Ba3Sr3Ca8 (space group P-1), neutral Sr vacancy (next to 4 Ba, 6 Ca and 2 Sr), 28-atom cell, from the pure elements by r²SCAN+SOC (remark: doubtful: it includes the strain energy of another functional's geometry) -> formation energy E_f 0.86 eV
Hf₆N₅ (space group C2/m, no. 12), V_N[0] defect (site 2 of 3), N-rich environment, 33 atoms per supercell by DFT-HSE06 (remark: doubtful: it includes the strain energy of another functional's geometry) -> formation energy E_f 3.40 eV
CrAl₇ (space group Fm-3m, no. 225), Nᵢ[0] defect, Al-rich environment, 32 atoms per supercell by PET-OMat-S (machine-learned potential) -> formation energy E_f -0.73 eV
Nb₄AuSiC₂ (space group P-6m2, no. 187), V_C[0] defect, 32-atom supercell, referenced to the pure elements by DFT-HSE06 (remark: doubtful: it includes the strain energy of another functional's geometry) -> formation energy E_f 2.78 eV
V₃Pd₅ (space group Cmmm, no. 65), v_Pd[0] defect (site 3 of 3), V-rich environment, 32 atoms per supercell by DFT-PBEsol -> formation energy E_f 2.03 eV
Pd₁₂In₃Sb (space group P4/mmm, no. 123), V_Pd[0] defect (site 5 of 5), 32-atom supercell, referenced to the pure elements by DFT-HSE06 (remark: doubtful: it includes the strain energy of another functional's geometry) -> formation energy E_f 1.11 eV
ordered TiTa₀.₅Nb₀.₅C₂ (space group R-3m, no. 166), Ti_Ta[0] defect, 32-atom supercell, referenced to the pure elements by BEEF-vdW (remark: doubtful: it includes the strain energy of another functional's geometry) -> formation energy E_f -0.51 eV
TaIr3Al2 (space group P4/mmm), neutral Ir vacancy (13-fold site), 24-atom cell, from the pure elements by MS-B86bl (remark: doubtful: it includes the strain energy of another functional's geometry) -> formation energy E_f 2.97 eV
HgBiAs (space group P3m1), neutral Bi-on-As antisite, 27-atom cell, from the pure elements by PET-OMAD-S (machine-learned potential) -> formation energy E_f 0.08 eV
Sr₄Zn₃Ga (space group Pmm2, no. 25), V_Ga[0] defect, 32-atom supercell, referenced to the pure elements by r²SCAN+SOC (remark: doubtful: it includes the strain energy of another functional's geometry) -> formation energy E_f 1.40 eV
Mg4AlNbO8 (space group F-43m), neutral Al vacancy, 56-atom cell, from the pure elements by DFT-PBEsol -> formation energy E_f 13.27 eV
ScZr₄N (space group P-1, no. 2), Hᵢ[0] defect, 36-atom supercell, referenced to the pure elements by DFT-r2SCAN -> formation energy E_f -1.06 eV